[r2SCAN+SOC] La2Y2Hf3 (space group Amm2) (remark: doubtful: it includes the strain energy of another functional's geometry): formation energy referenced to the I4/mmm phases of Y4Hf3 and La4Hf3 = 18.99 meV per atom